Simulation summary

Al3Pd (space group #62), Ge_Al center (9-fold site), 1-in-24 replacement by WC (remark: doubtful: it includes the strain energy of another functional's geometry) -> substitution energy E_sub 0.49 eV
Zn3Se2Te (space group #119), (100)-oriented surface, 8.2 Å thick film by N12 -> ionization potential 5.16 eV
Y6GeTe3Se2 (space group C2/m) by HSE12s -> calculated band-gap energy 0.00 eV
Hf3Ti2Se10, In substituting for Hf (site 2 of 2) in a sheet, 1 in 6 by DFT-HSE06 -> WF 6.12 eV
NbZr2 (space group #129), neutral Zr_Nb center, 24-site supercell by r2SCAN+SOC -> density of states within about 0.4 eV of the Fermi energy 1.396 states/eV per atom
Al6GaP4As3 (space group #160), neutral Vac_As center (site 1 of 3), 42 atoms per supercell, pure elements as reference by DFT-HSE06 (remark: doubtful: it includes the strain energy of another functional's geometry) -> formation enthalpy 4.51 eV
Mn6Ga5 (space group P63/mmc), Ge substituting for Ga (next to 9 Mn), 1 in 20 by DFT-PBEsol -> unit-cell edge length a 8.057 Å, c-axis lattice parameter 4.997 Å, mean dopant–neighbour distance over the 9 closest atoms 2.563 Å, volume change per atom 0.044 %
ordered SnS0.2Se0.8 (space group #139), (110)-oriented surface, 11.8 Å thick film by DFT-PBEsol -> surface energy 0.14 J/m²
NiMoSrP2 (space group #119), neutral C_i center, 25 atoms per supercell, pure elements as reference by DFT-r2SCAN -> formation enthalpy 1.06 eV
AlICl6 (space group P21) by HSE06+D3(BJ) -> calculated width of the largest electronic gap close to EF 3.430 eV, calculated E_LUMO − E_HOMO 3.430 eV
CsCl-type PbLi, Ni_Li center, 6.25% Ni substitution by DFT-PBEsol -> unit-cell edge length a 3.496 Å, mean dopant–neighbour distance over the 8 closest atoms 2.910 Å, volume change per atom -1.460 %
RuCrTa6 (space group #139), Fe_Ru center, 1-in-4 replacement by DFT-PBEsol -> substitution energy E_sub 0.84 eV